Calculations on the gas-phase dissociative electron attachment e⁻ + MoCp2H → MoCpH⁻ + Cp with r2SCAN-D4//ωB97X-D3(BJ) (remark: not checked against measurements) yield a thermodynamic energy threshold E$_{thr}$ at 0 K of 3.81 eV.
With LAK on r2SCAN geometries, we obtain for an O atom (bonded to 2 Ga and 1 Zn; 2.24 Å from the defect) at interstitial H (charge +1; as a hydroxyl; nearest metals Ga at 2.4 Å, Zn at 2.7 Å, Zn at 2.9 Å, Zn at 2.9 Å and Ga at 3.1 Å) in low-density amorphous structure of InGaZnO$_{4}$ at 5.24 grams per cubic centimetre (remark: such values missed their lab check; a learned potential made the glass) a nuclear quadrupole coupling constant C_Q of ¹⁷O of 3.37 MHz.
Calculations on Si at the Σ3 (112)[1-10] symmetric tilt grain boundary in fcc Cu (one solute atom per 0.63 nm²) with r2SCAN (remark: only its sign was checked against measurements) yield a Rice-Wang ΔW$_{sep}$ per solute, no solute migration to a better surface site after cleavage (< 0 embrittling) of -0.25 eV and a ΔW$_{sep}$ per unit area, no solute redistribution after cleavage of -0.06 J m⁻².
With a collision-limit estimate on PBE0-D3(BJ), we obtain for the gas-phase reaction CuCp(OH2) → CuCp + H2O (remark: not checked against measurements) a log10 of the upper limit to the high-pressure-limit rate constant (s⁻¹) at 200 °C of 6.7, a log10 of the upper limit to the high-pressure-limit rate constant (s⁻¹) at 300 °C of 8.3 and a log10 of the upper limit to the high-pressure-limit rate constant (s⁻¹) at 400 °C of 9.5.
With r2SCAN+rVV10, we obtain for (0001)-oriented wurtzite Al$_{0.67}$Sc$_{0.33}$N between shorted (111)-oriented platinum electrodes (8 cation planes thick, ordered alloy with zigzag chains of the rarer cation, fcc Pt strained to fit the film, abrupt single-domain model, with 2/3 N added for each outermost cation at its top interface, polarized toward the top interface, planes counted from the interface that the polarization points away from) (remark: not checked against measurements) an average Bader charge of the cations in cation plane 7 of 2.23 e and an average Bader charge of the cations in cation plane 8 of 2.23 e.
Calculations on hexagonal Ta$_{5}$N$_{6}$ in P6$_{3}$/mcm with optB86b-vdW on r2SCAN geometries yield an E$_{f}$ of -1.30 eV atom⁻¹.
With PBEsol on rescaled r2SCAN cells, we obtain for the amorphous phase of Ta$_{75}$Si$_{25}$ (non-spin-polarized DFT) (remark: not checked against measurements; a learned potential made the glass) a mass density (ρ$_{m}$) of 14.13 g/cc.
With r2SCAN+rVV10, we obtain for EtSH adsorbed on a free monolayer of h-BN (0.74 intact molecules per nm²) (remark: not checked against measurements) an electronic adsorption energy ΔE$_{ads}$, exothermic negative of -0.31 eV.
Calculations on F$_\text{i}$ in corundum-type Ga$_{2}$O$_{3}$ with HSE06 (remark: a lower state may be missing; a further charge may be stable; this method missed its lab check) yield a most positive thermodynamically stable charge state of 3 e and a lowest thermodynamically stable charge state of -1 e.
With transition-state theory on HSE06-D3(BJ)//r2SCAN+rVV10, we obtain for the reaction MoCl5 → MoCl4* + Cl* at a full inhibitor layer of aniline (bound by aniline + OH* → C6H6N* + H2O; 4.2 per nm²), less one molecule per cell, on a-HfO$_{2}$ with a surface OH coverage of 6.7 per nm² (surface cell area 1.19 nm², p = 10 Pa) (remark: not checked against measurements; from a constrained structure, not a true saddle; one patch of a glass that a learned potential made; with estimated vibrations) a lg(k/s⁻¹) for the reaction starting from the adsorbed state, 400 °C of 9.7.
Calculations on the formation of Mo(CO)4* and CO* from Mo(CO)5* on (10-11)-oriented hexagonal MoSi2 with a terminating Si layer with harmonic transition-state theory on rev-vdW-DF2 (remark: this method missed its lab check on barriers; the surface itself rearranges) yield a decadic logarithm of the forward rate coefficient in s⁻¹ at 200 °C of 9.6, a decadic logarithm of the forward rate coefficient in s⁻¹ at 300 °C of 10.3 and a decadic logarithm of the forward rate coefficient in s⁻¹ at 400 °C of 10.7.
Calculations on the surface reaction SiBrCH$_{3}$_ads → CH$_{3}$_ads + SiBr_ads on NbSi$_{2}$(10$\bar{1}$2), Si termination with harmonic transition-state theory on rev-vdW-DF2 (remark: this method missed its lab check on barriers) yield a decadic logarithm of the forward rate coefficient in s⁻¹ at 200 °C of 1.0, a decadic logarithm of the forward rate coefficient in s⁻¹ at 300 °C of 3.0, a decadic logarithm of the forward rate coefficient in s⁻¹ at 400 °C of 4.4 and a log₁₀(k_−1/s⁻¹), reverse step, per site with θ = 1 for each reacting adsorbate, T = 300 °C of -1.4.